DFT results

- reaction Si2H6* → 2 SiH3* on Ni-terminated δ-Ni2Si(100) (axes b < a < c) precovered with 5.7 CO per nm², 1.05 nm² cell: rev-vdW-DF2 (remark: not checked against measurements; an adsorbate has partly split; it may split as it lands; the layer rearranges into a higher form than its reference, and a lower one may exist) reaction energy (each species adsorbed separately) -0.86 eV
- AlCl₃I adsorbed on Al/Cu-terminated η2-CuAl(001) (axes b < c < a): RPBE//rev-vdW-DF2 (remark: the same calculation in rev-vdW-DF2 missed its lab check; some starts fell apart, so it may be short-lived) formation energy (against Al(s), HCl(g), HI(g) and H2(g)) -5.27 eV
- MoSi₂ (space group I4/mmm), 0.2 at.% excess Mo: r²SCAN + dilute-defect thermodynamics (remark: this method missed its lab check on diffusion in compounds; a lower path may exist; uses lower magnetic states in which it wasn't relaxed; may not be converged with the cell's size) effective activation energy at 300 °C of diffusion by the Mo vacancy, formation plus migration (in the basal plane) 11.10 eV, effective activation energy at 300 °C of diffusion by the divacancy, formation plus migration (in the basal plane) 9.53 eV
- Al₂O₃-covered Al₀.₂₅Ga₀.₇₅N(0001), Ga atom (bonded to 1 O at 1.85 Å and 2 N at 1.89 Å; 2.3 Å from the defect's centre; 0.8 Å into the Al0.25Ga0.75N from the interface at the Ga face (0001) of Al0.25Ga0.75N) at an N vacancy with added F (charge +2; 1.4 Å into the Al0.25Ga0.75N from the interface at the Ga face (0001) of Al0.25Ga0.75N) in a stack: HSE06 ΔSCF (remark: atoms' shifts narrowly missed their lab check; one small model of the interface; the glass has partly ordered) core-level Ga 2p binding-energy shift (relative to the same atom without the defect) 1.74 eV
- reaction Ir(C2H4)2Cp(g) + 9/8 NH3(g) → Ir(s) + 7/8 CpH(g) + 7/4 C2H4(g) + 9/8 HCN(g) + 3/2 H2(g): optB88-vdW//rev-vdW-DF2 (remark: this method missed its lab check, putting depositions too far uphill) electronic reaction energy 2.01 eV, reaction free energy with each gas at 1 bar (200 °C) -0.68 eV, reaction free energy with each gas at 1 bar (300 °C) -1.14 eV, reaction free energy with each gas at 1 bar (400 °C) -1.60 eV
- amorphous phase of In-Ga-Zn-O with 1:1:4 cation stoichiometry, Ga atom (neighbours O at 1.86, 1.87 and 1.89 Å; nearest metal Zn at 2.90 Å; 1.8 Å from the defect) with the most spin in its sphere at an O vacancy holding one H (charge 0; as H on metal; the missing O was bonded to 1 Ga and 2 Zn; nearest metals Zn at 1.7 Å, Ga at 1.8 Å, Zn at 2.1 Å, Zn at 3.1 Å and Zn at 3.2 Å): HSE06 on r²SCAN geometries (remark: not checked against measurements; a learned potential made the glass; it may ionize in a larger cell; this method's Ga and In couplings were 30 to 70% too small in two measured radicals; the isotropic part lacks core polarization; this form is never the stable one in HSE06) isotropic ⁶⁹Ga hyperfine coupling 2829 MHz, principal ⁶⁹Ga hyperfine value (smallest in size) 2752 MHz, principal ⁶⁹Ga hyperfine value (middle in size) 2755 MHz, principal ⁶⁹Ga hyperfine value (largest in size) 2979 MHz
- a-HfO₂ functionalized with OH at 6.7 groups/nm², Cl atom (bonded to Si, and to Hf of the surface) of intact adsorbed Si2Cl6, coverage 0.84 per nm²: HSE06 ΔSCF on r²SCAN+rVV10 geometries (remark: not checked against measurements; one small patch, and a learned potential made the glass; at best metastable, as a reacted form is lower) core-level Cl 2p3/2 binding-energy shift (relative to Cl bonded to Si in gaseous Si2Cl6) -3.58 eV
- initially clean rutile SnO₂(110) with 7.0 adsorbed HF molecules per nm², 1.29 nm² cell: r²SCAN+rVV10 (remark: sensitive to the slab's thickness) mean Bader charge before the modification (surface Sn bonded to 1 F of the added atoms) 2.53 e, mean Bader charge after the modification (surface Sn bonded to 1 F of the added atoms) 2.65 e, mean length of the intact back bonds to O before the modification (surface Sn bonded to 1 F of the added atoms) 2.035 Å, mean length of the intact back bonds to O after the modification (surface Sn bonded to 1 F of the added atoms) 2.071 Å
- α-Ga₂O₃ (R-3c) with Sn at 3.12% of the Ga positions and a dopant density of 1.3 × 10²¹ /cm³, periodic array of neutral dopants, at the undoped r2SCAN lattice, site symmetry 3: r²SCAN (remark: not checked against measurements) mean nearest-neighbor distance of Sn 2.062 Å, shortest nearest-neighbor distance of Sn 2.010 Å, longest nearest-neighbor distance of Sn 2.113 Å, displacement of Sn from the lattice site 0.00 Å, mean nearest-neighbor distance of the replaced atom in the undoped host 1.999 Å
- tin on the gallium site with added fluorine near the interface of a-HfO₂ on a-InGaZnO₄, 6.2 Å into the amorphous InGaZnO4 from interface 1: r²SCAN (remark: one site in one model; not checked against measurements) binding energy (positive if bound) relative to a free F atom (Fermi level at the VBM of amorphous InGaZnO4) 2.08 eV, binding energy (positive if bound) relative to a free F atom (Fermi level at mid-gap of amorphous InGaZnO4) 2.83 eV, binding energy (positive if bound) relative to a free F atom (Fermi level at the CBM of amorphous InGaZnO4) 3.59 eV
- Hf (space group P63/mmc), Sb migration by the vacancy mechanism, on Hf's site, paired with a vacancy of Hf: RPBE on r²SCAN geometries (remark: the same calculation in r2SCAN missed its lab check on differences between solutes) activation energy of diffusion with equilibrium vacancies 2.92 eV, activation energy of diffusion at a fixed vacancy concentration 0.68 eV
- clean Si(001)-2×1, band of the rock of CH3 bonded to Ge (mixed with the scissor of GeH2 bonded to C and Si; the higher in wavenumber of 2 such; one mode per cell) at the reacting site after the step GeH3CH3(g) → GeH2CH3* + H* (at the two atoms of one dimer (bare Si and bare Si)), 2.4 nm² cell: r²SCAN+rVV10 (remark: the product may have lower forms) share of the named motion in the band 57 %